DFT results

gaseous SiCp, name: (cyclopentadienyl)silicon by binary-encounter-Bethe (BEB) theory on Hartree-Fock orbitals with an ωB97M-V threshold (remark: not checked against measurements) → maximum total electron-impact ionization cross section 15.1 Å², incident electron energy at maximum ionization cross section 64 eV
dissociation of adsorbed CH2CHCH into adsorbed CHCHCH and an adsorbed H atom on Si-terminated IrSi(011) (axes b < a < c) by r2SCAN+rVV10//rev-vdW-DF2 (remark: not checked against measurements) → reaction energy with each species adsorbed separately 0.02 eV
amorphous In-Ga-Zn-O (In:Ga:Zn = 1:1:2), In atom (neighbours O at 2.05, 2.12, 2.19, 2.22, 2.26 and 2.35 Å; nearest metal Zn at 3.02 Å; 4.73 Å from the defect) at an O vacancy (charge +1; the missing O was bonded to 2 In and 2 Zn; nearest metals Zn at 1.9 Å, In at 2.0 Å, In at 2.5 Å, Zn at 3.0 Å and Ga at 3.4 Å) by LAK on r2SCAN geometries (remark: a learned potential made the glass; this form is never the stable one in HSE06) → integrated s spin density within the atom's PAW sphere 0.003 electrons, spin-up minus spin-down p occupancy of the atom's PAW sphere 0.002 electrons, nd↑ − nd↓ in the atom's PAW sphere 0.001 electrons
amorphous Ga-Zn mixed oxide with a molar Ga-to-Zn ratio of 1:5, O atom (bonded to 4 Zn at 1.91 to 2.02 Å) (the higher in coupling of 2 such), defect-free, melt-quenched sample 2 by LAK on r2SCAN geometries (remark: such values missed their lab check; a learned potential made the glass) → ¹⁷O NMR quadrupolar coupling parameter C_Q -1.48 MHz
Ru(EtCp)(dmpd) adsorbed on Ru(0001) precovered with 0.6 dmpd per nm², 1.59 nm² cell, dmpd: 2,4-dimethylpentadienyl by optB88-vdW//rev-vdW-DF2 (remark: the same calculation in rev-vdW-DF2 missed its lab check on clean surfaces; it binds differently on the clean surface) → change in E_ads with respect to the pristine surface (positive = less strongly bound) 0.16 eV
methylated silica glass (SiCOH) with three Si atoms for every two methyl groups (simulation cell Si27C18O45H54), reaction Si-CH3 + HBr → Si-Br + CH4 of one molecule with one Si-CH3 bond, representative scissile bond of 1.83 Å, attacked Si center bearing 3 O and 1 C, departing C bearing 3 H and 1 Si, angled 109°, 110° and 113° from that bond by r2SCAN+rVV10 (remark: the glass is a bond-switching model) → ZPVE contribution to the reactant-complex energy (w.r.t. the infinitely separated molecule and glass) 0.05 eV, change in zero-point energy on reaction, from the free gas and the empty glass to the reacted glass and the free by-product 0.09 eV
W(110) with a terrace Cl coverage of 3.5 nm⁻², etch step *WCl + *Cl → WCl2(g) (the W is an adatom, and takes Cl from the terrace), 1.13 nm² slab cell by r2SCAN+rVV10 → ΔZPE of the barrier -0.02 eV
gamma-CuTi-type ZrAg, r2SCAN-relaxed structure by DFT-HSE06 → vF (Fermi-surface average) 6.07 ×10⁵ m/s
adsorbate-free Mo (110) facet, Cl atom (bonded to 3 Mo of the surface; one of 3 alike) of reacted MoOCl4 (split into ClMoO (on Mo) and 3 × Cl (on Mo)), adsorbed at a surface density of 0.89 × 10¹⁴ per cm² by r2SCAN+rVV10 (remark: other products may be lower) → d_min(Cl_ads–Mo_surf) 2.51 Å, longest Cl–Mo bond length to the surface 2.60 Å, height z (z = 0 at the top heavy atom of the adsorbate-free surface) 2.0 Å
Ag(111) with a terrace Cl coverage of 3.5 nm⁻², etch step *AgCl + *Cl → AgCl2(g) (the Ag is an adatom, and takes Cl from the terrace), 1.15 nm² slab cell by r2SCAN+rVV10 (remark: not checked against measurements; the product is barely a minimum) → barrier for the reverse step, starting from the adsorbed products 0.03 eV
otherwise clean Si0.5Ge0.5(001) in its 2×1 reconstruction, reaction H* + H* → H2(g) (recombinative desorption) at the two atoms of one dimer (Si-H and Si-H), in-plane supercell area 2.46 nm² by transition-state theory on rev-vdW-DF2//r2SCAN+rVV10 (remark: r2SCAN+rVV10 missed its lab check on barriers; one random arrangement of the alloy) → lg(k/s⁻¹) at 400 °C -3.1, lg(k/s⁻¹) at 600 °C 0.7, lg(k/s⁻¹) at 800 °C 3.1, lg(k/s⁻¹) at 1000 °C 4.8
As1 Nb1 (space group I4_1md, No. 109), freestanding (001) thin film (t = 1.18 nm), asymmetric slab of 8 atomic layers, ordered F adlayer (8.3 atoms/nm²) on the Nb-terminated top surface, 300 K, transport along the higher-conductivity in-plane <100> direction by DFT-r2SCAN (remark: not checked against measurements) → ballistic conductance per unit width G/W 7.40 G₀/nm, ballistic electrical conductance divided by cross-section area 0.487 ×10¹⁵ S/m², ballistic conductance per area normalized to the bulk value 9.64, conductivity relative to bulk at the same constant relaxation time 8.33
reaction 3 Al(CH3CH(CH2)CH3)3(g) + Sc(N(CH3)2)3(g) → Al3Sc(s) + 9/2 CH3CH(CH3)CH3(g) + 9/2 CH3C(CH2)CH3(g) + 3 CH3NCH2(g) + 3/2 H2(g) by optB88-vdW//rev-vdW-DF2 (remark: this method missed its lab check, putting depositions too far uphill) → electronic contribution to the reaction energy 3.19 eV, reaction free energy at 200 °C with each gas at 1 bar -4.07 eV, reaction free energy at 300 °C with each gas at 1 bar -5.43 eV, reaction free energy at 400 °C with each gas at 1 bar -6.78 eV
β-phase Ga2O3(010) surface after hydroxylation, with areal densities of 5.8 nm⁻² for terminal OH and 5.8 nm⁻² for bridging OH, reaction OH* + EtSH → SEt* + H2O (surface group's replacement), in-plane supercell area 1.37 nm² by transition-state theory on rev-vdW-DF2//r2SCAN+rVV10 (remark: not checked against measurements; the products lie above the transition state) → log10 k (s⁻¹) for barrier crossing from the adsorbed state, 300 °C 10.5, log10 k (s⁻¹) for barrier crossing from the adsorbed state, 400 °C 10.8
elementary step Ni(CH3N(CH3)CH2C(CH3)O)(ads) → Ni(ads) + CH3N(CH3)CH2C(CH3)O(ads) on the Ni(111) surface by RPBE//rev-vdW-DF2 (remark: close to its periodic image, so may depend on the cell's size) → activation barrier relative to the adsorbed reactant 1.53 eV
single gas-phase pair of neutral Sr and Tl atoms, ΔE = E_pair − ΣE_atom, lowest electronic state identified by scalar-relativistic CCSD(T) (remark: not checked against measurements; lacks spin-orbit coupling, which matters here) → pair interaction energy at an interatomic distance of 1.8 Å 14.80 eV, pair interaction energy at an interatomic distance of 2 Å 7.714 eV, pair interaction energy at an interatomic distance of 2.2 Å 3.969 eV, pair interaction energy at an interatomic distance of 2.4 Å 1.985 eV, pair interaction energy at an interatomic distance of 2.6 Å 0.980 eV, pair interaction energy at an interatomic distance of 2.8 Å 0.346 eV
Cl solute at the Rh Σ5(310)[001] STGB (fcc), occupying Rh lattice sites, 4.38 solutes per nm² by r2SCAN + Landauer transport (remark: this method missed its lab check on pure metals' clean boundaries; the solute changed the boundary's structure; the functionals differ widely on the added resistance; may not be converged) → ΔγGB (specific resistance change from the clean GB) 0.079 fΩ m², areal resistance 0.603 fΩ m², average reflection probability R 58.8 %, Landauer conductance per unit cross-sectional area 0.9743 ×10¹⁵ S/m²
3R-MoS2 (space group R3m, No. 160), W interstitial defect (W_i) by DD-RSH-CAM (remark: a lower state may be missing; this method missed its lab check on levels) → zero-phonon line (ZPL) for electron capture at q = +2 0.80 eV, reorganisation energy λ for electron capture by a centre of charge +2 0.05 eV, vertical emission energy for radiative electron capture by the +2 state 0.75 eV, PL FWHM (300 K, electron capture, initial charge +2) 0.12 eV
CuAu-ordered GaAlAs2 (space group P-4m2, No. 115), B incorporated on the Ga sublattice (B_Ga), atomically ordered alloy by DD-RSH-CAM → d_min(B–As), q = 0 2.16 Å, off-center displacement of B (charge state 0) 0.01 Å
θ-Al2O3, aluminum–oxygen divacancy (Vac_Al–Vac_O), charge 0, spin 1/2, on the Al site with 4 O at a mean 1.77 Å and the O site with 3 Al at a mean 1.83 Å, about Cs symmetry, nucleus: Al with 4 O at 1.75 to 1.81 Å, 3.13 Å from the atom with the most spin, mean of 2 alike by DFT-HSE06 → ²⁷Al nuclear quadrupole coupling constant (NQCC) 5.82 MHz, nuclear quadrupole coupling asymmetry η 0.47, integrated spin magnetization in the atom's Voronoi volume -0.001 electrons
bare (111) face of platinum, reaction MoO2Cl2 → MoO2Cl* + Cl*, in-plane cell area 1.07 nm² by RPBE//r2SCAN+rVV10 (remark: r2SCAN+rVV10 missed its lab check on barriers; a higher saddle may lie on the way; a lower path may exist; its electronic state is in doubt) → energy of the transition state with respect to the separated reactants 0.48 eV
polar orthorhombic (Pca21) Hf0.5Zr0.5O2 with Ti on 6.25% of the cation sites, (001) film at -2% biaxial strain, one quasi-random Hf15Zr15Ti2O64 cell by r2SCAN+rVV10 (remark: not checked against measurements) → one third of the trace of the static dielectric tensor at fixed strain 22.9, clamped out-of-plane dielectric constant of the film (static) 24.5, ⟨ε∞⟩ 5.04, ε11^S (static, a = long axis) 20.2, εb at fixed strain (static) 24.1, polar-axis (c) static dielectric constant, strain-clamped 24.5
amorphous phase of InGaZnO4 (3 K/ps quench), O atom (neighbours Ga at 1.80 Å (which has 3 O), Ga at 1.83 Å (4 O), Zn at 2.00 Å (4 O); 2.49 Å from the defect) at an O vacancy (charge +1; the missing O was bonded to 3 Ga; nearest metals Ga at 1.8 Å, Ga at 2.0 Å, Ga at 2.4 Å, Ga at 2.8 Å and Zn at 3.4 Å) by HSE06 on r2SCAN geometries (remark: a learned potential made the glass; this form is never the stable one in HSE06) → integrated s spin density within the atom's PAW sphere 0.005 electrons, spin-up minus spin-down p occupancy of the atom's PAW sphere 0.061 electrons
amorphous In-Ga-Zn oxide (In:Ga:Zn = 4:1:1), O atom (bonded to 3 In; 3.61 Å from the defect) at an O vacancy holding one H (charge +1; as H on metal; the missing O was bonded to 2 In and 1 Ga; nearest metals In at 2.0 Å, In at 2.2 Å, Ga at 2.9 Å, In at 3.3 Å and In at 3.9 Å) by LAK on r2SCAN geometries (remark: such values missed their lab check; a learned potential made the glass; includes a lasting rearrangement of the glass) → ¹⁷O NMR quadrupolar coupling parameter C_Q 5.09 MHz
amorphous In-Ga-Zn-O (In:Ga:Zn = 2:1:1), O atom (bonded to 3 In and 1 Zn; 3.83 Å from the defect) at interstitial H (charge +1; as a hydroxyl; nearest metals Ga at 2.4 Å, In at 2.5 Å, Zn at 2.6 Å, In at 2.6 Å and Zn at 3.0 Å) by LAK on r2SCAN geometries (remark: such values missed their lab check; a learned potential made the glass) → ¹⁷O NMR quadrupolar coupling parameter C_Q -2.17 MHz
elementary step *Ti(NH3)I4 → *Ti(NH2)(HI)I3 on the N/Ti-terminated (100) surface of TiN by r2SCAN+rVV10//rev-vdW-DF2 (remark: this method puts whole depositions too far uphill; a pose with a barely broken bond is lower) → reaction energy with each species adsorbed separately 2.42 eV
Al3 N4 Y1 (space group Cm, No. 8), Cu incorporated on the Y sublattice (Cu_Y), atomically ordered alloy by DFT-r2SCAN → d_min(Cu–N), q = +4 1.90 Å, off-center displacement of Cu (charge state +4) 0.68 Å, d_min(Cu–N), q = -1 1.94 Å, off-center displacement of Cu (charge state -1) 0.10 Å
H-covered Ge(001)-2×1, reaction PH3(g) + H* → PH2* + H2(g) (exchange with a surface group; the two bonds swap partners) at a surface Sn atom next to Ge, 2.56 nm² cell by transition-state theory on r2SCAN+rVV10 (remark: not checked against measurements) → log10(rate/s⁻¹) per free site from the gas at 1 Torr, 300 °C -9.9, log10(rate/s⁻¹) per free site from the gas at 1 Torr, 400 °C -7.9, log10(rate/s⁻¹) per free site from the gas at 1 Torr, 500 °C -6.4, log10 k (s⁻¹) for barrier crossing from the adsorbed state, 300 °C -2.2
amorphous HfO2 with 6.7 OH per nm², reaction Hacac → acac* + H* (by O-H scission; Hacac = acetylacetone (enol)), 1.19 nm² cell by r2SCAN+rVV10 (remark: not checked against measurements; one patch of a glass that a learned potential made) → energy of the adsorbed products relative to the separated reactants -1.30 eV
cubic BAs (space group F-43m), Al on B's site, with the pure elements as reservoirs by rev-vdW-DF2 with HSE06 band edges (remark: not checked against measurements) → defect formation energy at mid-gap 1.16 eV, lowest-formation-energy charge state at midgap 0.00 e
(01-12) surface of α-AlF3 at its pentacoordinate site, ligand transfer F* + SiHCl(CH3)2 → Cl* + SiHF(CH3)2, which hands Cl to a top Al atom (originally bonded to 5 F), 1.92 nm² slab cell by HSE06-D3(BJ)//r2SCAN+rVV10 (remark: not checked against measurements) → E_ads of the reactant prior to reaction (more negative = stronger binding) -1.04 eV, ΔE from separated reactants to adsorbed products, prior to desorption -0.85 eV
t-Hf0.5Zr0.5O2 (P42/nmc), epitaxially strained to the (111) plane of the polar phase at -1% biaxial strain, in its own lowest-energy orientation, single Hf16Zr16O64 SQS by DFT (LDA) (remark: not checked against measurements) → ⟨ε∞⟩ 5.41